DFT results

formula & symmetry & system & method & remark & result \\
\hline
WMo2Ge4Si2 & Fmm2 & C substituting for Ge (next to 4 Ge, 2 Mo, 1 Si and 3 W), 25% C & optB88-vdW & - & density of states within about 0.4 eV of the Fermi level 0.378 states/eV per atom \\
Ca$_2$CrN$_3$ & P$\bar{1}$, #2 & (100) surface plane, 14.1 Å thick layer & DFT (PBEsol) & - & ionization potential 2.57 eV \\
Ca$_2$Ag & P$\bar{6}$2m, #189 & (10$\bar{1}$0) surface plane, 7.1 Å thick layer & r2SCAN+SOC & doubtful & density of states within about 0.2 eV of the Fermi level 0.857 states/eV per atom \\
TaCoTe2 & P21/c & sheet, 2 layers & HSEsol & - & calculated band gap 0.00 eV \\
Hf2WTiO8 & Cmm2 & (010) surface, 10.1 Å film & r2SCAN meta-GGA & doubtful & net magnetic moment 0.11 μB per atom \\
Fe$_3$ZnAl$_4$ & P4/mmm, #123 & - & DFT (PBEsol) & - & density of states within about 0.4 eV of the Fermi level 0.819 states/eV per atom; largest spin moment on one atom 0.000 μB \\
Li$_2$AcBS$_4$ & I$\bar{4}$2m, #121 & (100) surface plane, 12.6 Å thick layer & PET-MAD-S 1.6 (machine-learned potential) & - & surface energy 0.72 J/m² \\
Au$_2$Ag$_6$Sb & Immm, #71 & - & PET-MAD-S 1.6 (machine-learned potential) & - & bulk modulus 92 GPa \\
CaCo$_3$Ga$_2$ & P6/mmm, #191 & titanium substituting for calcium ($\mathrm{Ti_{Ca}}$), 1 in every 6 substituted & DFT (PBEsol) & - & substitution energy 0.20 eV \\
Y3Ir & Pnma & (100) surface, 3.6 Å film & r2SCAN+SOC & doubtful: it includes the strain energy of another functional's geometry & surface energy 1.30 J/m² \\
MnCr2GeSe6 & R3 & neutral Cr vacancy (site 2 of 2), 30-atom cell & DFT (PBEsol) & - & density of states within about 0.4 eV of the Fermi level 0.383 states/eV per atom; spin polarisation near the Fermi level 19.05 %; net spin moment of the cell 21.86 μB; largest spin moment on one atom 3.163 μB \\
WTiSi$_2$ & Pmn2$_1$, #31 & (100) surface plane, 7.9 Å thick layer & r2SCAN meta-GGA & - & surface energy 1.98 J/m² \\
Ca$_2$MnNi$_4$As$_3$ & P$\bar{4}$m2, #115 & neutral nickel vacancy ($\mathrm{V_{Ni}}$) (site 2 of 3), periodic cell with 30 atoms & DFT-LDA & not the ground state & density of states within about 0.4 eV of the Fermi level 0.640 states/eV per atom; spin polarisation near the Fermi level 1.81 %; net spin moment of the cell 11.7 μB; largest spin moment on one atom 3.809 μB \\
Ti$_2$Mo$_2$Rh & I4/mmm, #139 & (110) surface plane, 6.6 Å thick layer & r2SCAN meta-GGA & - & work function 4.46 eV \\
PuOsB4 & Cmmm & - & DFT-LDA & not the ground state & density of states within about 0.4 eV of the Fermi level 0.891 states/eV per atom; spin polarisation near the Fermi level 71.37 %; largest spin moment on one atom 4.081 μB \\
Zr$_2$VS$_4$Te$_2$ & Cm, #8 & - & HSE06+D3(BJ) & doubtful: it includes the strain energy of another functional's geometry & formation energy -1.31 eV per atom \\